free-standing (-111) slab of monoclinic (P21/c) Hf0.5Zr0.5O2 with 6 cation layers, Hf and Zr in alternate planes, bare, doped with 1 Ti for Hf per 44 Å² cell, dopants in the second cation layer / one-shot HSE06 on r2SCAN+rVV10 orbitals and geometries (remark: the same calculation in r2SCAN+rVV10 missed its lab check) / segregation energy from the film's middle (negative if favorable): 0.015 eV per Ti
free-standing ZrO2 slab (parent phase: tetragonal P42/nmc, orientation: (101), cation layers: 6), indexed on a 3.6 × 3.6 × 5.2 Å cell, bare, doped with 1 Ti for Zr per 45 Å² cell, dopants in the second cation layer / r2SCAN on r2SCAN+rVV10 geometries (remark: the same calculation in r2SCAN+rVV10 missed its lab check) / segregation energy from the film's middle (negative if favorable): -0.117 eV per Ti